Computed values

At the r2SCAN+rVV10//rev-vdW-DF2 level, SiH3SiHSiH3 on Si-terminated Mo3Si(110) (remark: the same calculation in rev-vdW-DF2 missed its lab check; an adsorbate has partly split) shows a formation energy (against SiH4(g) and H2(g)) of -2.21 eV.
According to CCSD(T)//ωB97X-D3(BJ), the gas-phase reaction HfI4 + SiH3OH → Hf(OSiH3)I3 + HI (second reactant: a molecular model of a lone silanol, in its smallest model; surface modeled: silica) (remark: not checked against measurements) has a reaction enthalpy at 298 K of -30.8 kJ/mol.
At the transition-state theory on optB88-vdW//r2SCAN+rVV10 level, MoO2Cl2 adsorbed on a full inhibitor layer of butyl(dimethylamino)dimethylsilane (bound by SiMe2(nBu)(NMe2) + H* → SiC6H15* + C2H7N; 2.1 per nm²) on amorphous SiO2 with 4.1 OH per nm² (1.45 nm² cell) (remark: not checked against measurements; one patch of a glass that a learned potential made; the slab has a lower form; with estimated vibrations) shows a log10 of the rate constant of molecular desorption in s⁻¹ (250 °C) of 11.3, a log10 of the rate constant of molecular desorption in s⁻¹ (400 °C) of 12.5 and a log10 of the rate constant of molecular desorption in s⁻¹ (550 °C) of 13.2.
According to scalar-relativistic r2SCAN, an isolated system of one neutral rhodium atom and one neutral silver atom (Ag → Rh (at rest), vs. E_lab, classical scattering on the repulsive part of V(r), lowest state found) (remark: not checked against measurements) has a nuclear stopping cross section (at 205 eV) of 508 eV Å², a nuclear stopping cross section (at 614 eV) of 980 eV Å², a nuclear stopping cross section (at 2048 eV) of 1880 eV Å² and a nuclear stopping cross section (at 6145 eV) of 3120 eV Å².
At the r2SCAN+rVV10 level, interstitial cobalt within the layer of free-standing single-layer 2H-MoSe2 (remark: the same atoms are lower as another defect; not checked against measurements) shows a formation energy when neutral (from hcp Co) of 3.16 eV.
According to DFT-r2SCAN, an In atom (bonded to 6 O; to 5 O without the defect; 3.11 Å from the defect) at interstitial H (charge -1; as a hydroxyl; nearest metals Zn at 2.5 Å, Ga at 2.5 Å, In at 2.7 Å, In at 2.8 Å and Ga at 3.0 Å) in amorphous InGaZnO_x (In/Ga/Zn molar ratio 3/2/1) (remark: such values missed their lab check, which had only other elements; a learned potential made the glass; metals trap two of the electrons, and in HSE06 such forms are almost never as stable as charge +1) has a quadrupole coupling C_Q of ¹¹⁵In of -263 MHz and a field-gradient asymmetry η of 0.57.
According to DFT-HSE06, indium at the hafnium position (In_{Hf}) in monoclinic hafnium(IV) oxide (remark: the host's gap may be too narrow; not checked against measurements) has a transition level above valence band (+1/-1) of 0.96 eV and a transition level below conduction band (+1/-1) of 4.72 eV.
At the RPBE on r2SCAN geometries level, lanthanum at the silicon position (La_{Si}) in titanium disilicide (TiSi2) (Fddd) (rich limits from the elemental reference phases or the onset of spontaneous vacancy formation, neglecting secondary compound phases) (remark: not checked against measurements; may not be converged with the cell's size) shows a solution energy (Ti-rich, La from bulk La) of 2.38 eV and a solution energy (Si-rich, La from bulk La) of 3.16 eV.
At the ωB97M-V//ωB97X-D3(BJ) level, gaseous Sn(NHMe)3 (name: tris(methylamido)tin) (remark: not checked against measurements) shows an adiabatic ionization energy of 6.28 eV.
At the CCSD(T)//ωB97X-D3(BJ) level, the gas-phase dissociative electron attachment e⁻ + SnMe → Sn⁻ + CH3 (remark: not checked against measurements) shows a thermochemical threshold energy at 0 K of 0.98 eV.
According to r2SCAN-D4/SMD//B3LYP-D4, the aqueous cleavage of the Si-O bond of Si(OSi(OH)3)(OH)2-OSi(OH)3 (a cluster model of SiO2) by water (3 further explicit waters, in pure water, associative path) (remark: this method missed its lab check; the change with temperature is unreliable) has a log10 of the Eyring rate per bond in s⁻¹ (80 °C, in pure water) of 1.0 and a log10 of the Eyring rate per bond in s⁻¹ (160 °C, in pure water) of 1.6.
According to B2GP-PLYP-D3(BJ)//ωB97X-D3(BJ), the reaction PtOF(g) + e⁻ → PtO⁻(g) + F(g) (remark: not checked against measurements; a ground state's spin is unsure) has a thermochemical threshold energy at 0 K of 1.64 eV.
According to transition-state theory on optB88-vdW//r2SCAN+rVV10, the reaction AlEt3 → AlEt2* + Et* (AlEt3 = triethylaluminium) at a full inhibitor layer of aniline (bound by aniline → C6H6N* + ½ H2; 2.6 per nm²), less one molecule per cell, on clean Mo(110) surface (1.54 nm² supercell, gas pressure 10 Pa) (remark: not checked against measurements; an unconfirmed saddle; with estimated vibrations) has a Arrhenius activation energy of the reaction from the adsorbed state (250 °C) of 0.45 eV, a log10 of the rate constant of the reaction from the adsorbed state in s⁻¹ (250 °C) of 8.7, a log10 of the reverse rate constant in s⁻¹ (250 °C) of 10.0 and a log10 of the forward rate per site in s⁻¹, ignoring the reverse reaction (250 °C) of 4.3.
At the r2SCAN with HSE06 band edges level, interstitial W in BN (F-43m) (remark: a lower state may be missing; not converged with the cell's size; spin-orbit coupling matters here, and is left out; less sure for a partly filled d or f shell; an unsure finite-size correction; the host's gap may be too narrow) shows a transition level above valence band (+3/+2) of 1.60 eV, a transition level below conduction band (+3/+2) of 4.19 eV, a transition level above valence band (+2/+1) of 2.07 eV and a transition level below conduction band (+2/+1) of 3.72 eV.
At the CCSD(T)//ωB97X-D3(BJ) level, the gas-phase ion-pair formation e⁻ + HfMeCl2 → HfCl2⁺ + CH3⁻ + e⁻ (remark: not checked against measurements) shows a thermochemical threshold energy at 0 K of 10.60 eV.
At the HSE06 on r2SCAN geometries level, a Ga atom (neighbours O at 1.83, 1.86 and 1.91 Å; nearest metal Ga at 3.06 Å; 1.82 Å from the defect) with the most spin in its sphere at an O vacancy (charge +1; the missing O was bonded to 3 Ga; nearest metals Ga at 1.8 Å, Ga at 2.1 Å, Ga at 3.0 Å, Ga at 3.2 Å and Ga at 3.3 Å) in amorphous Ga2O3 (a-Ga2O3) (remark: a learned potential made the glass; this form is never the stable one in HSE06) shows a net s spin on the atom (in its PAW sphere) of 0.178 electrons, a net p spin on the atom (in its PAW sphere) of 0.140 electrons and a net d spin on the atom (in its PAW sphere) of 0.001 electrons.
At the HSE06 on r2SCAN+rVV10 geometries level, the polar Pca2₁ phase of ZrO2 with 3.12 cat.% Ba and compensating vacancies on 1.56% of O sites (biaxially strained (-2%) (001) film, single Zr31BaO63 SQS, coherent polarization reversal by exchange of the polar and nonpolar spacer layers) shows a calculated band gap (at the transition state) of 5.32 eV.
At the harmonic transition-state theory on RPBE//rev-vdW-DF2 level, the reaction Ti(N(CH3)2)3(Cp)* + H* → Ti(N(CH3)2)3* + CpH* on N/Ti-terminated TiN(100) (remark: the path may rise further; a lower path, on which other bonds change too, may exist; only an estimate, as no saddle converged) shows a log10 of the forward rate constant in s⁻¹ (200 °C, per site at unit coverages) of -6.0, a log10 of the forward rate constant in s⁻¹ (300 °C, per site at unit coverages) of -2.5, a log10 of the forward rate constant in s⁻¹ (400 °C, per site at unit coverages) of 0.0 and a log10 of the backward rate constant in s⁻¹ (300 °C, per site at unit coverages) of -2.9.
According to r2SCAN+rVV10//rev-vdW-DF2, the reaction CH3CH* → CH3C* + H* on Al/Sc-terminated Al3Sc(111) (remark: not checked against measurements) has a reaction energy (each species adsorbed separately) of 0.60 eV.
According to harmonic transition-state theory on r2SCAN+rVV10//rev-vdW-DF2, the dissociation step *SiH2N(CH3)2 → *N(CH3)2 + *SiH2 on the (110) facet of W (remark: the same calculation in rev-vdW-DF2 missed its lab check on barriers) has a log10 of the forward rate constant in s⁻¹ (200 °C) of 9.9, a log10 of the forward rate constant in s⁻¹ (300 °C) of 10.6, a log10 of the forward rate constant in s⁻¹ (400 °C) of 11.1 and a log10 of the backward rate constant in s⁻¹ (300 °C, per site at unit coverages) of 5.6.
At the ωB97M-V//ωB97X-D3(BJ) level, the gas-phase ion-pair formation e⁻ + SnH2(thf) → SnH2⁻ + THF⁺ + e⁻ (thf: tetrahydrofuran) (remark: not checked against measurements) shows a thermochemical threshold energy at 0 K of 8.80 eV.
At the DFT-PBEsol level, a 5-atom Ag cluster on Si(100)-(2×1), with one H on each dimer atom (lowest form found, unreacted with the surface) (remark: the same calculation in r2SCAN+rVV10 missed its lab check; rests on an intact structure that is metastable against reacting with the surface) shows an energy to detach one atom as an isolated adatom of 0.79 eV.
At the DD-r2SCAN level, mercury at the silicon position (Hg_{Si}) in zinc-blende SiGe (ordered alloy, total magnetic moment 3 μB for q = +1 and 2 μB for q = 0) (remark: the spin is unsure; such barriers missed their lab check, and real ones can be far lower) shows a classical capture barrier from the configuration-coordinate curves (hole capture at charge 0) of 0.00 eV and a Marcus capture barrier (hole capture at charge 0) of 0.00 eV.
According to DFT-r2SCAN, Ag at the N position in tantalum nitride (P-6m2) (element-rich limits at μ_i = μ_i(pure element) or where a vacancy formation energy reaches zero, other compounds neglected) (remark: not checked against measurements; may not be converged with the cell's size) has a solution energy (Ta-rich, Ag from bulk Ag) of 10.23 eV and a solution energy (N-rich, Ag from bulk Ag) of 12.88 eV.
According to HSE06 on r2SCAN geometries, an H atom (neighbours Zn at 1.71 Å (which has 3 O), In at 2.15 Å (5 O); nearest O at 2.63 and 2.70 Å) at an O vacancy holding one H (charge -1; as H on metal; the missing O was bonded to 1 In, 1 Ga and 1 Zn; nearest metals Zn at 1.8 Å, In at 2.4 Å, Ga at 2.8 Å, In at 2.9 Å and Zn at 3.0 Å) in InGaZnO4 (amorphous, low density, 5.53 g/cm³) (remark: such values missed their lab check, which had only other elements; a learned potential made the glass; metals trap two of the electrons, and in HSE06 such forms are almost never as stable as charge +1; includes a lasting rearrangement of the glass) has a quadrupole coupling C_Q of ²H of 0.052 MHz and a field-gradient asymmetry η of 0.13.
At the PBEsol ΔSCF on r2SCAN+rVV10 geometries level, a Cl atom (bonded to Si) of intact adsorbed Si(nPr)Cl3 on amorphous Al2O3 with 7.2 OH groups/nm² (surface coverage 0.90 nm⁻²) (remark: its lab check passed, but had no case like this; one small patch, and a learned potential made the glass; the surface is metastable, as it has a lower form; at best metastable, as a reacted form is lower; a bond of the surface opens) shows a core-level Cl 2p3/2 binding energy (from the vacuum level of the adsorbate-free surface, calibrated to one measured line) of 204.81 eV.
According to r2SCAN+rVV10, a vacuum-separated Hf0.5Zr0.5O2 (001) slab containing 12 cation planes and constructed from the non-centrosymmetric orthorhombic structure (space group Pca2_1) ([001] polar axis, Hf and Zr on alternating atomic planes, adsorption of 2 H2O per face plus transfer of 1 H⁺ from the positive to the negative face in each 26 Å² cell) (remark: the same calculation in HSE06 missed its lab check; sensitive to the arrangement of H; the k-mesh can miss a band edge) has an ionisation energy (from the bulk band edge, polarization's positive face) of 6.25 eV and an ionisation energy (from the bulk band edge, polarization's negative face) of 5.23 eV.
At the DFT-r2SCAN level, P21/c Hf0.5Zr0.5O2 with 6.25% of the cations replaced by Gd, charge-balanced by O vacancies at 1.56% site concentration (in-plane lattice fixed to the polar phase's (001) plane at 0% biaxial strain, most stable orientation of this phase, one Hf15Zr15Gd2O63 special quasirandom structure) (remark: not checked against measurements) shows a mean static permittivity (at fixed strain) of 18.6, a static permittivity normal to the film (at fixed strain, with its long axis along the film's normal and its twofold axis in the film's plane) of 16.0, a mean optical permittivity of 4.65, a lowest principal static permittivity (at fixed strain) of 15.7, a middle principal static permittivity (at fixed strain) of 19.9 and a highest principal static permittivity (at fixed strain) of 20.3.
At the HSE06+rVV10 on r2SCAN+rVV10 geometries level, individual W atom on a free-standing 1H-WS2 monolayer in which O occupies one S site of the upper S plane (remark: the same calculation in r2SCAN+rVV10 missed its lab check) shows an energy relative to the free atom (at the transition state for passing through) of 0.20 eV and an energy relative to an adatom on the pristine sheet (at the transition state for passing through) of 1.56 eV.
According to DFT-HSE06, orthorhombic dinickel germanide (r²SCAN meta-GGA geometry, axes labelled c, a, b from longest to shortest) has a mean Fermi velocity of 6.28 ×10⁵ m/s.
At the r2SCAN+rVV10 level, one Cu adatom on free-standing monolayer 1T-PtSe2 with one Pt vacancy (remark: this method missed its lab check; may not be converged) shows an energy relative to the free atom (at the transition state for passing through) of -2.39 eV, an energy relative to bulk Cu (at the transition state for passing through) of 1.75 eV and an energy relative to an adatom on the pristine sheet (at the transition state for passing through) of -0.27 eV.
At the scalar-relativistic PBE0 level, an isolated pair of neutral H and Cu atoms (lowest electronic state found, relative to the separate atoms) (remark: not checked against measurements) shows an interaction energy (1.2 Å apart) of -1.959 eV.